Calculated properties

monoclinic HfO2 (P21/c), interstitial Co, net spin 1 μB at charge +2 and 2 μB at charge +1; HISS (remark: a lower electronic state was found; such values missed their lab check); full width at half maximum of the emission band at 0 K for electron capture at charge +2: 0.65 eV